{"compound": "2H-MoSe2", "space_group": "P63/mmc", "system": "Li on Mo's site", "method": "r²SCAN+rVV10 with HSE06 band edges", "remark": "a further charge may be stable; a charge may not be stable", "highest stable charge state [e]": 1}
{"compound": "macedonite (PbTiO₃)", "system": "K_Pb", "method": "HSE06 hybrid DFT", "remark": "not checked against measurements", "highest stable charge state [e]": 0.00, "lowest stable charge state [e]": -1}
{"compound": "rhombohedral LaAlO₃", "space_group": "No. 167", "system": "Rh_La", "method": "r²SCAN with HSE06 band edges", "remark": "a further charge may be stable", "highest stable charge state [e]": 2}
{"compound": "Ge₄SeS₃", "space_group": "No. 2", "system": "F_Se, alloy with ordered site occupancies", "method": "DD-RSH-CAM", "remark": "this method missed its lab check", "highest stable charge state [e]": 1, "lowest stable charge state [e]": -1}
{"compound": "InAlP2", "space_group": "P-4m2", "system": "Ge on In's site", "method": "DD-RSH-CAM", "remark": "a lower state may be missing; a further charge may be stable; this method missed its lab check", "highest stable charge state [e]": 1}
{"compound": "rhombohedral BaTiO3", "space_group": "R3m", "system": "Er on Ba's site", "method": "DD-RSH-CAM", "remark": "a further charge may be stable; this method missed its lab check", "highest stable charge state [e]": 1, "lowest stable charge state [e]": 0.00}
{"compound": "ordered inverse spinel Zn₂SnO₄", "space_group": "No. 91", "system": "Gd_Sn", "method": "r²SCAN with HSE06 band edges", "remark": "this method missed its lab check", "highest stable charge state [e]": 1, "lowest stable charge state [e]": -1}
{"compound": "GaAl₇N₈ (gallium aluminum nitride)", "space_group": "No. 8", "system": "Sr_Al, ordered-alloy cell, site 2a, N coordination number 4, mean interatomic distance to these N atoms 1.90 Å", "method": "HSE06 hybrid DFT", "remark": "a charge may not be stable; a lower state may be missing; a further charge may be stable; not checked against measurements", "highest stable charge state [e]": 2}
{"compound": "InAl₃P₄ (indium aluminum phosphide)", "space_group": "No. 215", "system": "Re_In, alloy with ordered site occupancies", "method": "DD-RSH-CAM", "highest stable charge state [e]": 2, "lowest stable charge state [e]": -1}
{"compound": "MgZnO₂ (magnesium zinc oxide)", "space_group": "No. 26", "system": "Sc_Zn, alloy with ordered site occupancies", "method": "DD-RSH-CAM", "remark": "a further charge may be stable; this method missed its lab check", "highest stable charge state [e]": 1, "lowest stable charge state [e]": 0.00}
{"compound": "MgZn7Se8", "space_group": "F-43m", "system": "Ru on Mg's site, an ordered alloy", "method": "HSE06 hybrid DFT", "highest stable charge state [e]": 2, "lowest stable charge state [e]": -1}
{"compound": "MgAl₂O₄ spinel", "system": "Pdᵢ", "method": "HSE06 hybrid DFT", "remark": "a further charge may be stable; a lower state may be missing; the guest may have taken a host atom's site; this method missed its lab check", "highest stable charge state [e]": 4}